{"compound": "FeMoGe2", "space_group": "P21", "system": "(001) facet, 9.8 Å film", "method": "PBE", "DOS near E_F (about ±0.2 eV) [states/eV per atom]": 0.783, "degree of spin polarisation around E_F [%]": -22.86, "highest spin magnetic moment among all atomic sites [Bohr magnetons]": 2.201}
{"compound": "MgSc2Ga2", "space_group": "P4/mbm", "system": "(100) surface, 14.5 Å film", "method": "revPBE", "DOS near E_F (about ±0.2 eV) [states/eV per atom]": 0.789}
{"compound": "PdAuSn8", "space_group": "C222", "system": "(100) surface, 6.6 Å film", "method": "r2SCAN", "remark": "doubtful", "DOS near E_F (about ±0.2 eV) [states/eV per atom]": 0.284}
{"compound": "epsilon-Fe", "system": "(11-20) facet, 6.1 Å film", "method": "PBEsol", "remark": "doubtful", "DOS near E_F (about ±0.2 eV) [states/eV per atom]": 2.177}
{"compound": "Co2ZrSi2", "space_group": "I4/mmm", "system": "(100) facet, 7.4 Å film", "method": "optB86b-vdW", "DOS near E_F (about ±0.2 eV) [states/eV per atom]": 1.012}
{"compound": "rock-salt NbC", "system": "(110) facet, 11.0 Å film", "method": "PBE", "DOS near E_F (about ±0.2 eV) [states/eV per atom]": 0.393}
{"compound": "Pb2CGe", "space_group": "R3m", "method": "PBE", "DOS near E_F (about ±0.2 eV) [states/eV per atom]": 0.254, "average electron speed at the Fermi level [10⁵ m/s]": 5.685}
{"compound": "K2Sn2CTe", "space_group": "P3m1", "system": "(11-20) facet, 5.7 Å film", "method": "optB86b-vdW", "DOS near E_F (about ±0.2 eV) [states/eV per atom]": 0.256}
{"compound": "Zr2CN", "space_group": "P4/mmm", "method": "r2SCAN", "DOS near E_F (about ±0.2 eV) [states/eV per atom]": 0.232, "average electron speed at the Fermi level [10⁵ m/s]": 8.618}
{"compound": "Ru2ZnGe", "space_group": "P4/mmm", "system": "(110) facet, 8.4 Å film", "method": "PBEsol", "DOS near E_F (about ±0.2 eV) [states/eV per atom]": 1.224}
{"compound": "InSb", "system": "(100) film, about 14 Å thick, with As for the outermost Sb", "method": "PBE+D3(BJ)", "DOS near E_F (about ±0.2 eV) [states/eV per atom]": 0.433}
{"compound": "L10 PdNi", "space_group": "P4/mmm", "system": "(110) facet, 9.4 Å film", "method": "PBEsol", "DOS near E_F (about ±0.2 eV) [states/eV per atom]": 1.628, "degree of spin polarisation around E_F [%]": -72.73, "highest spin magnetic moment among all atomic sites [Bohr magnetons]": 0.902}
{"compound": "Heusler MnNi2Sb", "space_group": "Fm-3m", "system": "(110) surface, 4.2 Å film", "method": "r2SCAN", "DOS near E_F (about ±0.2 eV) [states/eV per atom]": 0.611, "degree of spin polarisation around E_F [%]": -50.72, "highest spin magnetic moment among all atomic sites [Bohr magnetons]": 4.056}
{"compound": "FeSe", "space_group": "P63/mmc", "system": "(10-10) surface, 9.7 Å film", "method": "PBEsol", "DOS near E_F (about ±0.2 eV) [states/eV per atom]": 1.108, "degree of spin polarisation around E_F [%]": -38.56, "highest spin magnetic moment among all atomic sites [Bohr magnetons]": 2.134}
{"compound": "NaTh3", "space_group": "Pm-3m", "system": "(111) facet, 8.6 Å film", "method": "PBEsol", "DOS near E_F (about ±0.2 eV) [states/eV per atom]": 1.873}
{"compound": "HfMoN2", "space_group": "P-6m2", "method": "LDA", "DOS near E_F (about ±0.2 eV) [states/eV per atom]": 0.446, "average electron speed at the Fermi level [10⁵ m/s]": 4.564}
{"compound": "SnPtSe4", "space_group": "C2/m", "method": "optB88-vdW", "DOS near E_F (about ±0.2 eV) [states/eV per atom]": 0.134}
{"compound": "LiBeIrCu", "space_group": "F-43m", "system": "(110) surface, 9.8 Å film", "method": "r2SCAN", "DOS near E_F (about ±0.2 eV) [states/eV per atom]": 0.306}
{"compound": "HfNbCN", "space_group": "P-6m2", "system": "(11-20) facet, 3.7 Å film", "method": "PBE", "remark": "doubtful", "DOS near E_F (about ±0.2 eV) [states/eV per atom]": 0.308}
{"compound": "Cu", "system": "(111) film, about 10 Å thick, with Ni for the outermost Cu", "method": "PBE", "DOS near E_F (about ±0.2 eV) [states/eV per atom]": 1.024, "degree of spin polarisation around E_F [%]": -53.02, "highest spin magnetic moment among all atomic sites [Bohr magnetons]": 0.410}
{"compound": "HfSi2", "system": "(001)-oriented film, about 9 Å thick, with Zr for the outermost Hf", "method": "PBEsol", "DOS near E_F (about ±0.2 eV) [states/eV per atom]": 0.349}
{"compound": "Pt", "space_group": "Fm-3m", "system": "(110) facet, 8.4 Å film", "method": "r2SCAN", "DOS near E_F (about ±0.2 eV) [states/eV per atom]": 1.946}
{"compound": "Ta3CN2", "space_group": "Ama2", "system": "(010) surface, 4.5 Å film", "method": "PBEsol", "DOS near E_F (about ±0.2 eV) [states/eV per atom]": 0.828}
{"compound": "NaTl", "space_group": "Fd-3m", "system": "(001) surface, 5.8 Å film", "method": "PBE", "remark": "doubtful", "DOS near E_F (about ±0.2 eV) [states/eV per atom]": 1.003}
{"compound": "Ru2N", "space_group": "R-3m", "method": "r2SCAN", "DOS near E_F (about ±0.2 eV) [states/eV per atom]": 1.063, "average electron speed at the Fermi level [10⁵ m/s]": 4.336}
{"compound": "SiPb", "space_group": "P63mc", "method": "PBE", "remark": "doubtful", "DOS near E_F (about ±0.2 eV) [states/eV per atom]": 0.079}
{"compound": "NbMo2", "space_group": "P-3m1", "method": "PBEsol", "DOS near E_F (about ±0.2 eV) [states/eV per atom]": 0.536}
{"compound": "Ca3Cu2O4Cl2", "space_group": "I4/mmm", "system": "(101) facet, 7.6 Å film", "method": "PBE", "DOS near E_F (about ±0.2 eV) [states/eV per atom]": 0.420}
{"compound": "HfVTe4", "space_group": "P2/m", "system": "freestanding sheet, 2 layers", "method": "PBE+D3(BJ)", "DOS near E_F (about ±0.2 eV) [states/eV per atom]": 0.495, "degree of spin polarisation around E_F [%]": 54.37, "highest spin magnetic moment among all atomic sites [Bohr magnetons]": 1.456}
{"compound": "HfSnSe2Te2", "space_group": "Pm", "system": "sheet, 1 layer", "method": "LDA", "DOS near E_F (about ±0.2 eV) [states/eV per atom]": 0.244}
{"compound": "Pt2GeSi", "space_group": "P21/m", "system": "(010) facet, 7.3 Å film", "method": "r2SCAN", "DOS near E_F (about ±0.2 eV) [states/eV per atom]": 0.349}
{"compound": "FePd2Ni4", "space_group": "C2/m", "system": "(100) facet, 8.5 Å film", "method": "PBEsol", "DOS near E_F (about ±0.2 eV) [states/eV per atom]": 1.349, "degree of spin polarisation around E_F [%]": -75.65, "highest spin magnetic moment among all atomic sites [Bohr magnetons]": 2.965}